(0001)-oriented 2H-niobium disulfide surface by r2SCAN meta-GGA => E<sub>vac</sub> − E<sub>F</sub> 6.24 eV
(20-1)-oriented Cu<sub>2</sub>In<sub>5</sub>Zr<sub>4</sub> surface (space group C2/m, no. 12) by r2SCAN meta-GGA => E<sub>vac</sub> − E<sub>F</sub> 4.27 eV
(100)-oriented Al<sub>4</sub>CaY surface (space group F-43m, no. 216) by r2SCAN meta-GGA => E<sub>vac</sub> − E<sub>F</sub> 3.14 eV
(010)-oriented La<sub>2</sub>Te<sub>5</sub> surface (space group Cmcm, no. 63) by r2SCAN+D4 => E<sub>vac</sub> − E<sub>F</sub> 5.21 eV
(100)-oriented Cu<sub>7</sub>O<sub>12</sub>Sr surface (space group Im-3, no. 204) by r2SCAN meta-GGA => E<sub>vac</sub> − E<sub>F</sub> 6.02 eV
(01-18)-oriented AgSc<sub>4</sub>Zn<sub>3</sub> surface (space group R-3m, no. 166) by r2SCAN meta-GGA => E<sub>vac</sub> − E<sub>F</sub> 3.87 eV
(151)-oriented Cu<sub>4</sub>LaSi<sub>2</sub> surface (space group Cmmm, no. 65) by r2SCAN meta-GGA => E<sub>vac</sub> − E<sub>F</sub> 3.78 eV
(010)-oriented CrB-type niobium monoboride surface by r2SCAN meta-GGA => E<sub>vac</sub> − E<sub>F</sub> 3.92 eV [lab value: NbB (Cmcm): work function = 3.61 eV (298 K)]
GeMoO4 (space group I41md), (100) surface by r2SCAN meta-GGA => E<sub>vac</sub> − E<sub>F</sub> 5.12 eV
(11-20)-oriented Al<sub>3</sub>MnNi<sub>4</sub> surface (space group R-3m, no. 166) by r2SCAN meta-GGA => E<sub>vac</sub> − E<sub>F</sub> 4.78 eV
(111)-oriented GeNiPd surface (space group P4/nmm, no. 129), no spin by r2SCAN meta-GGA => E<sub>vac</sub> − E<sub>F</sub> 4.91 eV
(011)-oriented Ir<sub>2</sub>Sr<sub>13</sub> surface (space group P-1, no. 2) by r2SCAN meta-GGA => E<sub>vac</sub> − E<sub>F</sub> 2.52 eV
ScHf4TaGe4 (space group P4/m), (110) surface by r2SCAN meta-GGA => E<sub>vac</sub> − E<sub>F</sub> 4.18 eV
Ba2Pd3 (space group Cmcm), (010) surface by r2SCAN meta-GGA => E<sub>vac</sub> − E<sub>F</sub> 1.92 eV
(11-23)-oriented anti-NiAs-type rhodium monoboride surface by r2SCAN meta-GGA => E<sub>vac</sub> − E<sub>F</sub> 4.96 eV
(100)-oriented HfMnSi<sub>2</sub> surface (space group Pbam, no. 55) by r2SCAN meta-GGA => E<sub>vac</sub> − E<sub>F</sub> 3.81 eV
Ca2Pt2Sn (space group C2/c), (110) surface by r2SCAN+rVV10 => E<sub>vac</sub> − E<sub>F</sub> 2.53 eV
(10-10)-oriented CCrGeV surface (space group P-3m1, no. 164), no spin by r2SCAN meta-GGA => E<sub>vac</sub> − E<sub>F</sub> 4.21 eV
Cu5Al6 (space group Immm), (001) surface by r2SCAN meta-GGA => E<sub>vac</sub> − E<sub>F</sub> 4.50 eV
Y2CuSb4 (space group P-4m2), (110) surface by r2SCAN+rVV10 => E<sub>vac</sub> − E<sub>F</sub> 4.46 eV
Sc2IrGa8 (space group P4/mmm), (113) surface by r2SCAN meta-GGA => E<sub>vac</sub> − E<sub>F</sub> 4.45 eV
(110)-oriented Co<sub>7</sub>Fe<sub>3</sub> surface (space group P4/mmm, no. 123) by r2SCAN meta-GGA => E<sub>vac</sub> − E<sub>F</sub> 4.86 eV
(101)-oriented Au<sub>10</sub>SrZn<sub>2</sub> surface (space group Fmmm, no. 69) by r2SCAN meta-GGA => E<sub>vac</sub> − E<sub>F</sub> 4.45 eV
(0001)-oriented Fe<sub>3</sub>GaSn<sub>2</sub> surface (space group P6/mmm, no. 191) by r2SCAN meta-GGA => E<sub>vac</sub> − E<sub>F</sub> 4.83 eV